Simulation summary

Q: What does r2SCAN+U give for As1 Cr1 O4 (space group Pnma, No. 62) (temp. 600 K)?
A: The median mean free path of heat-carrying phonons is 31 nm, the median group velocity of heat-carrying phonons is 3.6 km/s and the median τph (heat carriers) is 7.2 ps.

Task: estimate the r2SCAN+U result for F5 Fe1 Mg1 (space group P2₁/c, No. 14) (temp. 300 K).
Answer: median mean free path of heat-carrying phonons 9.7 nm, median group velocity of heat-carrying phonons 2.6 km/s and median τph (heat carriers) 2.7 ps

Q: What does r2SCAN+rVV10 give for Ho2 Se3 (space group Fddd, No. 70) (temp. 600 K)?
A: The median mean free path of heat-carrying phonons is 29 nm, the median group velocity of heat-carrying phonons is 1.8 km/s and the median τph (heat carriers) is 13 ps.

Task: estimate the r2SCAN+U+rVV10 result for Br6 Hf1 V1 (space group P-31m, No. 162) (temp. 300 K).
Answer: median mean free path of heat-carrying phonons 35 nm, median group velocity of heat-carrying phonons 2.6 km/s and median τph (heat carriers) 13 ps